DFT results

## (0001)-oriented beta-Si<sub>3</sub>N<sub>4</sub> with surface concentrations of 6.0 NH<sub>2</sub>/nm2 and 6.0 NH/nm2, reaction N-H* + TiCp(NMe2)3 → N-Ti(C5H5)(NMe2)2* + HNMe2 (first ligand exchange), in-plane supercell area of 1.50 nm²
r²SCAN+rVV10 results
Hirshfeld atomic charge q of the Ti reaction center at the transition state: 0.84 e
post-reaction HOMO level of the slab relative to E<sub>vac</sub> (any gaseous by-product removed): -4.36 eV
lowest unoccupied energy level of the product slab with respect to vacuum, without any gaseous by-product: -1.79 eV
reaction-induced change in the cell's outward surface dipole, with any gaseous byproduct removed, relative to the surface before the step: -0.11 e Å